{"formula": "Ti3Mg2", "sg": "R-3m", "case": "-2.4% biaxial strain in the (0001) plane", "xc": "EAM (force field)", "volume [Å³/atom]": 19}
{"formula": "Ru2Cu", "sg": "R32", "xc": "r2SCAN", "density of states within about 0.2 eV of the Fermi level [states/eV per atom]": 1.248, "Drude plasma energy (mean over directions) [eV]": 3.080, "Drude plasma energy (in the basal plane) [eV]": 3.159, "Drude plasma energy (along c) [eV]": 2.914, "resistivity times mean free path, ρλ (mean over directions) [10⁻¹⁶ Ω m²]": 10.33, "resistivity times mean free path, ρλ (in the basal plane) [10⁻¹⁶ Ω m²]": 10.81}
{"formula": "Ag-Zn compound Ag2Zn3", "sg": "R-3m, rhombohedral", "xc": "PBEsol", "elastic constant C33 [GPa]": 231.3, "elastic constant C44 [GPa]": 20.93, "Poisson's ratio (Hill average)": 0.403, "longitudinal speed of sound in a polycrystal [km/s]": 3.930, "transverse speed of sound in a polycrystal [km/s]": 1.582, "elastic Debye temperature [K]": 216.6}
{"formula": "Mg-Pt-Ag compound Mg2PtAg", "sg": "Cmmm, orthorhombic", "xc": "HSE06", "shear modulus (Hill average) [GPa]": 32.46, "Young's modulus (Hill average) [GPa]": 87.38, "Poisson's ratio (Hill average)": 0.346, "longitudinal speed of sound in a polycrystal [km/s]": 3.976, "transverse speed of sound in a polycrystal [km/s]": 1.928, "elastic Debye temperature [K]": 252.3}
{"formula": "FrGaTe2 (francium gallium telluride)", "sg": "P6_3/mmc, hexagonal", "xc": "PBEsol", "lowest optical phonon at the zone centre (negative if imaginary) [cm⁻¹]": 22.73}
{"formula": "Bi4Se4ICl3", "sg": "Cm, monoclinic", "xc": "HSE06+D3(BJ)", "computed band gap [eV]": 1.8}
{"formula": "NaH2N", "sg": "P-421m", "case": "-1.5% biaxial strain in the (001) plane, other dimensions held", "xc": "rVV10", "computed band gap [eV]": 2.4}
{"formula": "Li2GeSe3", "sg": "Imm2, orthorhombic", "case": "+2% biaxial strain in the (001) plane", "xc": "rSCAN", "volume [Å³/atom]": 24}
{"formula": "Pt-Ni compound PtNi4", "sg": "I4/m, tetragonal", "xc": "HSE06", "remark": "doubtful: it relaxed to a cell whose proportions differ from the given one's by over 8%", "volume [Å³/atom]": 12}
{"formula": "MgCdSe2", "sg": "P-4m2", "case": "-1.5% biaxial strain in the (100) plane", "xc": "PET-OMat-S (machine-learned potential)", "volume [Å³/atom]": 28}
{"formula": "CsNa2BiF6 (cesium sodium bismuth fluoride)", "sg": "R3, rhombohedral", "xc": "r2SCAN+rVV10", "volume [Å³/atom]": 17}
{"formula": "W4NiGaC2 (tungsten nickel gallium carbide)", "sg": "P-6m2, hexagonal", "xc": "HSE12s", "volume [Å³/atom]": 13}
{"formula": "CdMgZnTe3 (cadmium magnesium zinc telluride)", "sg": "Cc, monoclinic", "xc": "r2SCAN", "computed band gap [eV]": 1.9}
{"formula": "Cs2Li3I5", "sg": "C2/m", "case": "at 8 GPa", "xc": "PBEsol", "longest distance from Li to its first shell of neighbours [Å]": 3.044, "change in volume [%]": -25.92}
{"formula": "monoclinic AlGaO3", "sg": "C2/m, monoclinic", "xc": "r2SCAN", "density [g/cm³]": 4.781, "mean distance to the nearest neighbour [Å]": 1.802, "lattice constant a [Å]": 12.11, "lattice constant b [Å]": 2.990, "lattice constant c [Å]": 5.709, "β of the conventional cell [°]": 103.5}
{"formula": "BePbSb2 (beryllium lead antimonide)", "sg": "I-42d, tetragonal", "case": "+2% biaxial strain in the (100) plane, other dimensions held", "xc": "HSE06", "computed band gap [eV]": 0.0}
{"formula": "AgHg2InS4", "sg": "I-42m", "xc": "PBEsol", "remark": "without LO-TO splitting", "highest zone-center phonon frequency [cm-1]": 298}
{"formula": "K2CdThTe3S", "sg": "Pm, monoclinic", "xc": "r2SCAN", "remark": "doubtful: the cell and its end members may not have kept one structure", "energy of mixing from K2CdThTe4 and K2CdThS4 in the P2/m structure [meV/atom]": 9.490}
{"formula": "MoW2N6 (molybdenum tungsten nitride)", "sg": "C222, orthorhombic", "xc": "PBEsol", "remark": "doubtful", "static dielectric constant": 30}
{"formula": "Mg-Rh-In compound MgRh2In", "sg": "R-3m, rhombohedral", "xc": "r2SCAN+rVV10", "density of states within about 0.4 eV of the Fermi level [states/eV per atom]": 0.337}
{"formula": "Cr2SnGe3 (chromium tin germanide)", "sg": "Amm2, orthorhombic", "xc": "PET-OMat-S (machine-learned potential)", "volume [Å³/atom]": 15}
{"formula": "Zr6Ni2ON", "sg": "C2/m, monoclinic", "xc": "PET-OMAD-S (machine-learned potential)", "shear modulus (Hill average) [GPa]": 72.24, "Young's modulus (Hill average) [GPa]": 186.6, "highest zone-centre vibration of the computed cell [cm⁻¹]": 509.1, "energy of mixing from Zr3NiO and Zr3NiN in the Cmcm structure [meV/atom]": -3.552, "Poisson's ratio (Hill average)": 0.292, "longitudinal speed of sound in a polycrystal [km/s]": 5.773}
{"formula": "CsRbMg2P2 (cesium rubidium magnesium phosphide)", "sg": "P4mm, tetragonal", "xc": "PBEsol", "remark": "without LO-TO splitting", "highest zone-center phonon frequency [cm-1]": 331}
{"formula": "2H-MoTe2", "case": "+1.5% uniaxial strain along [1-100]", "xc": "rev-vdW-DF2", "energy relative to the unstrained cell [meV/atom]": 1.913, "uniaxial stress, positive in tension [GPa]": 1.626}